* ditantalum silicide (Ta2Si) (I4/mcm, no. 140), 300 K: DFT (r2SCAN) phonon frequency below which 50% of the heat is carried 106 cm-1, phonon frequency below which 90% of the heat is carried 145 cm-1
* BaF5Ni (P212121, no. 19), 300 K: r2SCAN+U phonon frequency below which 50% of the heat is carried 45 cm-1, phonon frequency below which 90% of the heat is carried 99 cm-1
* copper bismuthate (Bi2CuO4) (I4cm, no. 108), 600 K: DFT (r2SCAN) phonon frequency below which 50% of the heat is carried 41 cm-1, phonon frequency below which 90% of the heat is carried 221 cm-1
* Ca2CuF2O2 (I4/mmm, no. 139), 600 K: DFT (r2SCAN) phonon frequency below which 50% of the heat is carried 117 cm-1, phonon frequency below which 90% of the heat is carried 302 cm-1
* platinum cobaltate (CoPtO2) (R-3m, no. 166), 600 K: r2SCAN+U phonon frequency below which 50% of the heat is carried 113 cm-1, phonon frequency below which 90% of the heat is carried 320 cm-1
* Na2Mo2O7 (Cmce), at 300 K: DFT (r2SCAN) phonon frequency below which 50% of the heat is carried 61 cm-1, phonon frequency below which 90% of the heat is carried 603 cm-1
* Mg2O6RuZn (R3, no. 146), 300 K: DFT (r2SCAN) phonon frequency below which 50% of the heat is carried 63 cm-1, phonon frequency below which 90% of the heat is carried 174 cm-1
* N3TaZn2 (Cmc21, no. 36), 300 K: DFT (r2SCAN) phonon frequency below which 50% of the heat is carried 61 cm-1, phonon frequency below which 90% of the heat is carried 143 cm-1
* jervisite (NaO6ScSi2), 600 K: DFT (r2SCAN) phonon frequency below which 50% of the heat is carried 95 cm-1, phonon frequency below which 90% of the heat is carried 549 cm-1
* MgMnVF6 (P42nm), at 300 K: r2SCAN+U phonon frequency below which 50% of the heat is carried 81 cm-1, phonon frequency below which 90% of the heat is carried 191 cm-1
* silicon (Si) (C2/m, no. 12), 300 K: DFT (r2SCAN) phonon frequency below which 50% of the heat is carried 86 cm-1, phonon frequency below which 90% of the heat is carried 194 cm-1
* LaLi2NaP2 (P-3m1, no. 164), 300 K: DFT (r2SCAN) phonon frequency below which 50% of the heat is carried 57 cm-1, phonon frequency below which 90% of the heat is carried 195 cm-1